Simulation summary

the gas-phase dissociative ionization e⁻ + SnMeBr3 → SnBr3⁺ + CH3 + 2 e⁻ / r2SCAN-D4//ωB97X-D3(BJ) (remark: not checked against measurements) / thermodynamic threshold (T = 0 K) 10.80 eV
the gas-phase dissociative electron attachment e⁻ + W(tBu)F5 → W(tBu)F4 + F⁻ / ωB97M-V//ωB97X-D3(BJ) (remark: not checked against measurements) / thermodynamic threshold (T = 0 K) 0.81 eV
dissociative attachment process e + RuCl₃ → Cl + RuCl₂⁻ in the gas phase / CCSD(T)//ωB97X-D3(BJ) (remark: not checked against measurements) / thermodynamic threshold (T = 0 K) -0.32 eV
gas-phase dissociative ionization e⁻ + GaH(OtBu) → GaH⁺ + OtBu + 2 e⁻ / r2SCAN-D4//ωB97X-D3(BJ) (remark: not checked against measurements) / thermodynamic threshold (T = 0 K) 10.86 eV
electron-impact dissociative attachment of MnI(CO)₄ gas forming Mn(CO)₄ and I⁻ / r2SCAN-D4//ωB97X-D3(BJ) (remark: not checked against measurements; a ground state's spin is unsure) / thermodynamic threshold (T = 0 K) -0.22 eV
gas-phase dissociative ionization e⁻ + InCpMe → InMe + Cp⁺ + 2 e⁻ / r2SCAN-D4//ωB97X-D3(BJ) (remark: not checked against measurements) / thermodynamic threshold (T = 0 K) 9.48 eV
the gas-phase dissociative ionization e⁻ + SiHBr → SiBr⁺ + H + 2 e⁻ / CCSD(T)//ωB97X-D3(BJ) (remark: not checked against measurements) / thermodynamic threshold (T = 0 K) 10.34 eV
gas-phase dissociative electron attachment e⁻ + InMe2(AsH3) → InMe2⁻ + AsH3 / CCSD(T)//ωB97X-D3(BJ) (remark: not checked against measurements) / thermodynamic threshold (T = 0 K) -1.15 eV
electron-induced dipolar dissociation (DD) of an isolated Ir(CO) molecule into [CO]⁺ and Ir⁻ / CCSD(T)//ωB97X-D3(BJ) (remark: not checked against measurements) / thermodynamic threshold (T = 0 K) 15.05 eV
gas-phase dissociative electron attachment e⁻ + Se(NEtMe)(OH) → Se(NEtMe)⁻ + OH / CCSD(T)//ωB97X-D3(BJ) (remark: not checked against measurements) / thermodynamic threshold (T = 0 K) 1.10 eV
gas-phase dissociative electron attachment e⁻ + GaMe2(OMe) → GaMe2⁻ + OCH3 / PBE0-D3(BJ)//ωB97X-D3(BJ) (remark: not checked against measurements) / thermodynamic threshold (T = 0 K) 2.97 eV
gas-phase dissociative ionization e⁻ + Mo(CO)5(CNMe) → Mo(CO)5 + CNMe⁺ + 2 e⁻, CNMe: methyl isocyanide / r2SCAN-D4//ωB97X-D3(BJ) (remark: not checked against measurements) / thermodynamic threshold (T = 0 K) 12.98 eV
electron-impact dissociative attachment of XeF₄ gas forming XeF₃ and F⁻ / PBE0-D3(BJ)//ωB97X-D3(BJ) (remark: not checked against measurements) / thermodynamic threshold (T = 0 K) -1.06 eV
the gas-phase ion-pair formation e⁻ + BH2(NMe2) → BH2⁺ + NMe2⁻ + e⁻ / r2SCAN-D4//ωB97X-D3(BJ) (remark: not checked against measurements) / thermodynamic threshold (T = 0 K) 13.47 eV
the gas-phase dissociative ionization e⁻ + ZnHBr → ZnBr + H⁺ + 2 e⁻ / PBE0-D3(BJ)//ωB97X-D3(BJ) (remark: not checked against measurements) / thermodynamic threshold (T = 0 K) 16.82 eV
the gas-phase ion-pair formation e⁻ + SiI4 → SiI3⁺ + I⁻ + e⁻ / PBE0-D3(BJ)//ωB97X-D3(BJ) (remark: not checked against measurements) / thermodynamic threshold (T = 0 K) 7.10 eV
gas-phase dissociative electron attachment e⁻ + SnMe(NMe2) → SnMe + NMe2⁻ / CCSD(T)//ωB97X-D3(BJ) (remark: not checked against measurements) / thermodynamic threshold (T = 0 K) 2.31 eV
appearance of Cl⁺ from gaseous SiFCl₂I under electron impact (co-products: SiFClI + 2 e⁻) / CCSD(T)//ωB97X-D3(BJ) (remark: not checked against measurements) / thermodynamic threshold (T = 0 K) 17.57 eV
gas-phase ion-pair formation e⁻ + MoCpCl(CO)2 → MoCl(CO)2⁺ + Cp⁻ + e⁻ / r2SCAN-D4//ωB97X-D3(BJ) (remark: not checked against measurements; a ground state's spin is unsure) / thermodynamic threshold (T = 0 K) 10.10 eV
the gas-phase dissociative ionization e⁻ + Mo(MeCp)2 → Mo(MeCp)⁺ + MeCp + 2 e⁻ / PBE0-D3(BJ)//ωB97X-D3(BJ) (remark: not checked against measurements) / thermodynamic threshold (T = 0 K) 10.93 eV
gas-phase dissociative electron attachment e⁻ + MoCl4(OEt) → MoCl4⁻ + OEt / PBE0-D3(BJ)//ωB97X-D3(BJ) (remark: not checked against measurements; a structure keeps a stray imaginary mode) / thermodynamic threshold (T = 0 K) -0.53 eV
gas-phase dissociative ionization e⁻ + GaCl2(dmp) → GaCl2 + dmp⁺ (rearranged) + 2 e⁻, dmp: 3-dimethylaminopropyl / PBE0-D3(BJ)//ωB97X-D3(BJ) (remark: not checked against measurements) / thermodynamic threshold (T = 0 K) 9.07 eV
the gas-phase dissociative electron attachment e⁻ + Me-amd → CH3NCNCH3 + CH3⁻, parent molecule: the neutral radical of the N,N'-dimethylacetamidinato ligand / r2SCAN-D4//ωB97X-D3(BJ) (remark: not checked against measurements) / thermodynamic threshold (T = 0 K) 1.19 eV
gas-phase reaction e + Pt(O₂CH) → Pt⁺ + O₂CH + 2e / ωB97M-V//ωB97X-D3(BJ) (remark: not checked against measurements; includes a large, rough spin-orbit shift) / thermodynamic threshold (T = 0 K) 11.79 eV